Compound & Symmetry & Case & Functional & Q$_{Bader}$(Au), q = +1 [e] & Q$_{Bader}$(Au), q = -1 [e] & Q$_{Bader}$(Au), q = -2 [e] \\
\hline
ScAl$_7$N$_8$ & Cm, monoclinic & Au$_{\mathrm{Al}}$ center, alloy with ordered site occupancy, 2a crystallographic site with 4 adjacent nitrogen atoms, 1.91 Å away on average & DFT (r2SCAN) & 0.72 & 0.27 & 0.01 \\